{"compound": "tetragonal TaCu2Al", "space_group": "P4mm, #99", "system": "neutral Al_Ta center, relative to the pure elements, supercell of 32 atoms", "method": "r2SCAN+SOC", "formation energy [eV]": 0.07}
{"compound": "hexagonal La2PdAgGe2", "space_group": "P-6m2, #187", "system": "neutral V_Pd center, relative to the pure elements, supercell of 24 atoms", "method": "PET-MAD-S 1.6 (machine-learned potential)", "formation energy [eV]": 1.57}
{"compound": "tetragonal Ni9In2Sb", "space_group": "P4/mmm, #123", "system": "neutral In_Ni center (site 4 of 4), relative to the pure elements, supercell of 48 atoms", "method": "SOGGA", "remark": "doubtful: it includes the strain energy of another functional's geometry", "formation energy [eV]": 0.51}
{"compound": "orthorhombic ordered Sc0.625In0.375N", "space_group": "Pmmm, #47", "system": "neutral V_N center (site 1 of 4), relative to the pure elements, supercell of 32 atoms", "method": "PBEsol", "formation energy [eV]": 1.75}